Relaxed structures from a DFT study of SiH2(NEt2)2 adsorbed on fluorinated bixbyite In2O3(111), with 3.4 bridging F per nm²

They can include metastable forms and reference structures, such as a clean host or a free molecule. Learned potentials proposed many of the starting structures, and made any amorphous part.

A slab (C8F12H22In48N2O66Si), relaxed in r2SCAN+rVV10 with the first 43 atoms held:
159
Lattice="14.3236 0 0 -7.1618 12.4046 0 0 0 33" pbc="T T F"
F 4.151 0.143 5.001
F 12.12 3.526 5
F 5.206 8.733 5
F -0.077 6.39 5.285
F 1.662 9.144 5.285
F -1.592 9.274 5.285
O 3.451 6.006 5.653
O -3.689 6.41 5.653
O 0.231 12.391 5.653
O 8.844 3.03 5.839
O 5.36 3.228 5.839
O 7.274 6.145 5.839
O 10.521 0.148 5.889
O 2.026 3.216 5.889
O 8.93 9.039 5.889
In -1.907 5.341 6.19
In 3.485 8.084 6.189
In -1.586 11.382 6.19
In 3.672 1.929 6.34
In 7.034 1.99 6.258
In 10.812 2.217 6.339
In 9.079 5.097 6.258
In 5.365 5.315 6.258
In 6.994 8.256 6.339
In -0.003 8.269 6.433
In 1.715 5.209 6.535
In -3.512 8.311 6.535
In 1.789 11.287 6.535
In 0.351 2.24 6.654
In -5.401 10.977 6.654
In 5.042 11.591 6.654
O 1.878 0.639 6.799
O 12.827 1.309 6.797
O 6.772 10.455 6.797
O -0.246 4.362 7.107
O 3.502 10.012 7.106
O -3.265 10.432 7.107
O 5.278 0.785 7.202
O 11.001 4.179 7.202
O 5.2 7.438 7.201
O -1.668 7.31 7.318
O 1.661 7.307 7.317
O -0.001 10.191 7.318
O 7.313 2.264 8.328
O 5.502 4.977 8.348
O 8.739 5.244 8.364
O 10.542 1.841 8.527
O 3.49 2.372 8.517
O 7.466 8.203 8.581
O 1.95 4.882 8.698
O -3.918 8.268 8.73
O 1.948 11.623 8.703
O 0.294 2.019 8.821
O -5.563 11.152 8.805
O 5.243 11.65 8.821
In 2.069 0.882 9.13
In 12.534 1.351 9.128
In 6.881 10.197 9.13
In 5.433 1.312 9.199
In 10.488 4.049 9.211
In 5.612 7.07 9.223
In 0.01 4.134 9.293
In 3.556 10.329 9.296
In -3.565 10.354 9.269
In 8.745 1.18 9.439
In 7.191 4.16 9.404
In 3.846 4.236 9.452
In 1.799 6.923 9.461
In -2.053 7.397 9.481
In 0.232 10.458 9.495
In 8.917 6.995 9.602
O -0.286 6.243 9.777
O 1.877 9.023 9.797
O -1.636 9.513 9.838
O 3.911 0.013 9.89
O -1.928 3.395 9.911
O 5.175 9.05 9.906
O 6.861 0.028 10.109
O 3.789 6.431 10.11
O 10.838 5.926 10.18
O 5.615 3.065 10.374
O 8.892 3.29 10.388
O 7.056 6.07 10.499
O 7.161 10.531 11.242
O 12.654 0.943 11.258
O 1.668 0.996 11.272
O 9.105 0.753 11.438
O -3.982 10.303 11.354
O 0.292 3.896 11.458
O 3.345 4.085 11.453
O 3.605 10.652 11.499
O 9.105 7.433 11.714
O 1.524 6.955 11.802
O -1.825 7.572 11.841
O 0.317 10.156 11.863
In -0.28 5.981 11.958
In 2.083 9.082 11.984
In 0.004 0.023 12.125
In -1.687 3.008 12.065
In 5.34 9.448 12.054
In -1.964 9.631 12.088
In -3.671 12.382 12.05
In 3.516 6.055 12.297
In 0.118 12.314 12.3
In 10.846 0.142 12.437
In 8.922 2.727 12.425
In 1.909 2.928 12.42
In 5.236 3.156 12.445
In -3.525 6.294 12.356
In 8.758 9.398 12.409
In 7.252 6.379 12.634
O 3.793 8.138 12.744
O -1.845 11.596 12.742
O 6.992 2.001 12.845
O -1.906 4.973 12.751
O 9.076 4.798 12.89
O 5.452 5.228 12.873
O 3.661 1.853 13.009
O 10.903 2.19 12.975
O 6.911 8.457 12.963
F 0.032 1.892 13.307
F -5.58 11.466 13.314
F 5.498 11.518 13.308
F -3.684 9.011 13.532
F 2.135 4.762 13.618
F 1.954 11.9 13.645
H 10.236 6.296 14.198
Si 9.209 4.999 14.599
H 5.295 7.1 14.826
H 8.33 3.794 14.88
N 7.892 6.25 14.9
H 9.185 7.899 14.855
H -1.357 3.724 14.996
H 6.402 4.807 15.175
H -2.476 5.97 15.26
H 7.534 8.278 15.329
H 9.702 1.766 15.425
C 8.341 7.556 15.456
N 10.436 4.513 15.714
C 6.734 5.713 15.678
C 5.569 6.68 15.796
H 11.393 1.92 15.884
C -1.407 4.247 15.952
C -2.617 5.173 15.99
H -0.489 4.827 16.075
C 10.371 2.041 16.241
H 4.702 6.144 16.187
H 5.779 7.51 16.473
H -1.435 3.501 16.749
C 10.103 3.468 16.702
H 7.078 5.416 16.675
C 8.783 7.49 16.911
H 9.05 3.552 16.985
H -2.658 5.657 16.979
H 10.198 1.343 17.064
H 9.544 6.722 17.058
H 9.212 8.452 17.197
H 10.677 3.681 17.61
H 7.953 7.284 17.588

A slab (C8F12H22In48N2O66Si), relaxed in r2SCAN+rVV10 with the first 43 atoms held:
159
Lattice="14.3236 0 0 -7.1618 12.4046 0 0 0 33" pbc="T T F"
F 4.151 0.143 5.001
F 12.12 3.526 5
F 5.206 8.733 5
F -0.077 6.39 5.285
F 1.662 9.144 5.285
F -1.592 9.274 5.285
O 3.451 6.006 5.653
O -3.689 6.41 5.653
O 0.231 12.391 5.653
O 8.844 3.03 5.839
O 5.36 3.228 5.839
O 7.274 6.145 5.839
O 10.521 0.148 5.889
O 2.026 3.216 5.889
O 8.93 9.039 5.889
In -1.907 5.341 6.19
In 3.485 8.084 6.189
In -1.586 11.382 6.19
In 3.672 1.929 6.34
In 7.034 1.99 6.258
In 10.812 2.217 6.339
In 9.079 5.097 6.258
In 5.365 5.315 6.258
In 6.994 8.256 6.339
In -0.003 8.269 6.433
In 1.715 5.209 6.535
In -3.512 8.311 6.535
In 1.789 11.287 6.535
In 0.351 2.24 6.654
In -5.401 10.977 6.654
In 5.042 11.591 6.654
O 1.878 0.639 6.799
O 12.827 1.309 6.797
O 6.772 10.455 6.797
O -0.246 4.362 7.107
O 3.502 10.012 7.106
O -3.265 10.432 7.107
O 5.278 0.785 7.202
O 11.001 4.179 7.202
O 5.2 7.438 7.201
O -1.668 7.31 7.318
O 1.661 7.307 7.317
O -0.001 10.191 7.318
O 7.293 2.247 8.336
O 5.428 4.933 8.331
O 8.709 5.198 8.322
O 10.546 1.846 8.533
O 7.455 8.216 8.524
O 3.475 2.345 8.562
O 1.929 4.87 8.731
O -3.9 8.282 8.704
O 1.964 11.655 8.701
O 0.296 2.03 8.842
O -5.56 11.129 8.83
O 5.263 11.649 8.823
In 2.054 0.858 9.14
In 12.537 1.354 9.146
In 6.877 10.181 9.132
In 5.406 1.296 9.211
In 10.494 4.039 9.208
In 5.59 7.065 9.188
In -3.575 10.316 9.303
In 3.575 10.34 9.295
In 7.145 4.137 9.361
In -0.01 4.158 9.361
In 8.908 6.974 9.443
In 8.748 1.209 9.462
In 3.804 4.218 9.525
In 1.759 6.914 9.486
In -2.045 7.375 9.484
In 0.272 10.495 9.463
O 1.899 9.031 9.754
O -1.597 9.522 9.785
O -1.928 3.383 9.94
O -0.305 6.244 9.862
O 5.184 9.038 9.92
O -3.265 12.355 9.914
O 6.861 0.052 10.13
O 10.826 5.928 10.102
O 3.794 6.42 10.087
O 5.556 3.068 10.391
O 8.873 3.329 10.379
O 7 6.031 10.374
O 1.652 0.932 11.293
O 12.619 0.928 11.27
O 7.176 10.47 11.271
O 9.029 7.48 11.443
O 9.11 0.848 11.464
O -3.876 10.194 11.512
O 3.619 10.673 11.481
O 0.258 3.937 11.579
O 3.281 4.156 11.604
O 1.576 6.964 11.74
O -1.887 7.623 11.844
O 0.391 10.211 11.799
In 2.124 9.093 11.931
In -1.738 9.675 11.962
In -1.703 3.049 12.114
In 5.38 9.433 12.079
In -3.631 12.296 12.072
In 7.128 12.376 12.141
In -0.321 6.085 12.168
In 3.65 6.162 12.231
In 7.329 0.007 12.32
In 10.631 6.323 12.287
In 10.831 0.179 12.422
In 1.89 2.792 12.408
In 7.316 6.297 12.448
In 8.737 9.295 12.432
In 8.968 2.952 12.458
In 5.261 3.172 12.475
O -2.086 5.033 12.712
O 3.825 8.194 12.762
O -1.753 11.584 12.775
O 3.75 1.777 12.91
O 7.064 2.115 12.889
O 8.961 5.044 12.881
O 5.513 5.249 12.876
O 10.887 2.236 13.02
O 6.918 8.309 12.994
F -0.103 1.761 13.317
F -5.571 11.393 13.314
F 5.483 11.448 13.31
F 1.955 11.891 13.636
F -4.255 8.111 13.667
H 1.812 3.51 14.103
H 1.892 7.662 14.067
F 2.589 5.54 14.2
H -2.019 7.961 14.27
H 0.369 8.522 14.311
N 0.272 6.425 14.527
H -0.106 4.102 14.747
C 1.003 7.71 14.689
Si 1.175 4.861 14.876
H -1.58 5.58 15.02
C -1.787 7.692 15.301
C -0.973 6.416 15.365
H -2.745 7.536 15.797
H -1.298 8.539 15.783
C 1.456 8.041 16.104
H 1.939 9.019 16.099
H 3.569 5.443 16.246
H 1.296 1.855 16.302
H -0.696 6.215 16.408
N 1.688 4.589 16.483
H 2.177 7.307 16.462
H 3.622 3.779 16.782
H 0.629 8.078 16.814
C 3.082 4.729 16.91
H -0.165 3.775 16.961
C 1.307 2.256 17.318
C 0.863 3.714 17.322
H 2.314 2.137 17.72
H 0.633 1.654 17.929
H 0.852 4.103 18.345
C 3.234 5.203 18.349
H 2.659 6.114 18.523
H 4.284 5.415 18.554
H 2.905 4.452 19.068

A slab (C8F12H22In48N2O66Si), relaxed in r2SCAN+rVV10 with the first 43 atoms held:
159
Lattice="14.3236 0 0 -7.1618 12.4046 0 0 0 33" pbc="T T F"
F 4.151 0.143 5.001
F 12.12 3.526 5
F 5.206 8.733 5
F -0.077 6.39 5.285
F 1.662 9.144 5.285
F -1.592 9.274 5.285
O 3.451 6.006 5.653
O -3.689 6.41 5.653
O 0.231 12.391 5.653
O 8.844 3.03 5.839
O 5.36 3.228 5.839
O 7.274 6.145 5.839
O 10.521 0.148 5.889
O 2.026 3.216 5.889
O 8.93 9.039 5.889
In -1.907 5.341 6.19
In 3.485 8.084 6.189
In -1.586 11.382 6.19
In 3.672 1.929 6.34
In 7.034 1.99 6.258
In 10.812 2.217 6.339
In 9.079 5.097 6.258
In 5.365 5.315 6.258
In 6.994 8.256 6.339
In -0.003 8.269 6.433
In 1.715 5.209 6.535
In -3.512 8.311 6.535
In 1.789 11.287 6.535
In 0.351 2.24 6.654
In -5.401 10.977 6.654
In 5.042 11.591 6.654
O 1.878 0.639 6.799
O 12.827 1.309 6.797
O 6.772 10.455 6.797
O -0.246 4.362 7.107
O 3.502 10.012 7.106
O -3.265 10.432 7.107
O 5.278 0.785 7.202
O 11.001 4.179 7.202
O 5.2 7.438 7.201
O -1.668 7.31 7.318
O 1.661 7.307 7.317
O -0.001 10.191 7.318
O 7.309 2.241 8.346
O 5.441 4.955 8.356
O 8.707 5.213 8.351
O 10.555 1.854 8.559
O 3.49 2.34 8.567
O 7.427 8.19 8.565
O 1.942 4.877 8.736
O -3.899 8.297 8.708
O 1.969 11.646 8.723
O 0.292 2.024 8.846
O -5.557 11.127 8.845
O 5.259 11.639 8.851
In 2.054 0.859 9.141
In 6.881 10.181 9.139
In 5.423 1.272 9.206
In 12.543 1.347 9.155
In 10.508 4.046 9.214
In 5.551 7.057 9.208
In -0.004 4.14 9.307
In -3.568 10.338 9.304
In 3.569 10.333 9.302
In 7.161 4.123 9.372
In 1.758 6.948 9.431
In 8.93 6.994 9.427
In 8.763 1.203 9.483
In 3.822 4.208 9.486
In -2.051 7.404 9.459
In 0.265 10.497 9.463
O -0.286 6.261 9.818
O 1.891 9.031 9.831
O -1.598 9.53 9.816
O 5.17 9.025 9.947
O -3.261 12.371 9.947
O -1.917 3.397 9.966
O 10.851 5.939 10.139
O 6.88 0.051 10.157
O 3.723 6.435 10.164
O 5.609 3.028 10.416
O 8.888 3.34 10.407
O 6.89 5.975 10.471
O 12.641 0.946 11.321
O 1.658 0.962 11.303
O 7.173 10.46 11.311
O 9.04 7.511 11.435
O 9.116 0.853 11.508
O 0.298 3.955 11.534
O -3.879 10.21 11.538
O 3.455 4.092 11.577
O 3.632 10.633 11.561
O 1.443 7.036 11.922
O -1.889 7.634 11.88
O 0.37 10.232 11.876
In -0.379 6.042 11.989
In 2.107 9.122 12.007
In -1.754 9.705 11.993
In -1.7 3.049 12.12
In 5.377 9.404 12.069
In -3.677 12.325 12.098
In 7.154 12.399 12.167
In 7.333 0.001 12.344
In 3.331 6.077 12.265
In -3.64 6.348 12.326
In 1.889 2.897 12.426
In 7.459 6.367 12.403
In 8.748 9.329 12.45
In 10.847 0.18 12.47
In 5.23 3.024 12.465
In 8.988 2.952 12.473
O -2.014 5.035 12.79
O -1.785 11.65 12.789
O 8.999 5.061 12.927
O 3.82 8.086 12.868
O 7.064 2.134 12.97
O 3.618 1.807 13.059
O 10.901 2.247 13.06
O 6.906 8.293 13.066
O 5.438 5.275 13.335
F 0.059 1.886 13.356
F -5.582 11.405 13.372
F 5.518 11.479 13.371
F 2.198 4.765 13.717
F -4.253 8.097 13.696
F 1.999 11.884 13.697
H 4.44 7.529 14.342
Si 5.763 5.605 14.905
H 3.832 3.65 14.959
H 7.123 6.141 15.123
H 4.341 9.814 15.08
H 5.001 2.39 15.321
N 4.715 7.114 15.281
H 6.381 8.357 15.334
H 3.001 5.905 15.468
H 7.778 2.813 15.728
C 4.517 3.285 15.729
H 2.72 7.62 15.706
N 5.52 4.329 15.977
C 3.401 6.801 15.951
C 5.498 8.208 15.957
C 4.711 9.5 16.058
H 5.37 10.289 16.421
H 2.965 2.14 16.653
C 7.324 2.767 16.72
H 3.861 9.43 16.738
H 6.701 1.872 16.757
C 3.697 2.894 16.948
H 5.816 7.843 16.935
C 6.525 4.031 17.004
H 7.206 4.884 17.063
H 3.158 3.748 17.36
C 3.505 6.614 17.45
H 8.116 2.652 17.462
H 4.316 2.462 17.736
H 4.246 5.858 17.705
H 2.538 6.276 17.825
H 6.037 3.959 17.984
H 3.753 7.54 17.966

The free adsorbate (C8H22N2Si), relaxed in r2SCAN+rVV10:
33
C8H22N2Si
Si -0.185 -0.126 -1.179
H 0.426 0.599 -2.326
H -0.991 -1.29 -1.64
C 3.576 -1.133 -0.687
C 2.51 -0.078 -0.42
N 1.167 -0.604 -0.238
C 0.949 -1.428 0.947
C 0.966 -2.93 0.678
H 3.693 -1.808 0.163
H 3.316 -1.73 -1.563
H 4.543 -0.658 -0.865
H 2.803 0.505 0.468
H 2.483 0.623 -1.258
H 1.707 -1.171 1.698
H -0.018 -1.161 1.392
H 1.923 -3.252 0.269
H 0.19 -3.194 -0.043
H 0.777 -3.489 1.598
C -0.6 1.977 1.771
C -0.881 2.085 0.275
N -1.319 0.831 -0.324
C -2.731 0.515 -0.178
C -3.632 1.263 -1.156
H 0.218 1.278 1.952
H -1.478 1.619 2.311
H -0.323 2.948 2.187
H -1.63 2.865 0.092
H 0.029 2.42 -0.236
H -2.86 -0.561 -0.322
H -3.048 0.727 0.851
H -3.519 2.344 -1.056
H -3.381 0.993 -2.183
H -4.682 1.02 -0.981
